[r2SCAN] Y5Ge3O (P63/mcm), Sc substituting for Y (8-fold site), 1 in 20: D(E) averaged from about 0.4 eV below to about 0.4 eV above EF = 0.389 states/eV per atom
[r2SCAN] Ba3AlSb2O9 (P-3m1), C substituting for O (next to 2 Sb), 1 in 18: a = 5.724 Å, c lattice constant = 7.036 Å, ⟨dNN⟩ (dopant site, 2-fold coordination) = 2.013 Å, ΔV_atom/V_atom = -1.170 %
[MVS] Pd5Au (C2/m), (100) surface, 4.5 Å film: work function = 5.22 eV
[LDA] Ag2CdGeS4 (Pmn21), Hg substituting for Cd, 1 in 4 (remark: doubtful: it includes the strain energy of another functional's geometry): ΔE_sub = 0.76 eV